Simulation summary

| Compound | System | Method | H-Cl distance (broken bond, in the product) [Å] | H-Cl Mayer bond order (broken bond, in the product) | Mo-Cl distance (new bond in the product) [Å] | Mo-Cl Mayer bond order (new bond in the product) | H-O distance (new bond in the product) [Å] | H-O Mayer bond order (new bond in the product) |
|---|---|---|---|---|---|---|---|---|
| gas-phase addition MoO2(acac)2 + HCl → MoO(acac)2(OH)Cl | acac: acetylacetonate | ωB97X-D3(BJ) | 3.81 | 0.00 | 2.31 | 1.04 | 1.02 | 0.83 |